Simulation summary

crystal  symmetry  system  method  maximum local magnetic moment at a rigid opening of 2.2 Å [μ_B]  maximum atomic moment m_max in the large-separation limit of rigid cleavage [μ_B]
Co (cobalt)  P6_3/mmc, hexagonal  cleavage through a sheet of Se on Co sites in the (0001) plane, 4.78 Se per nm² or 1 per 4 primitive cells of the plane, neutral cell, cut between atomic planes 1.98 Å apart  GGA-PBEsol  1.77  1.77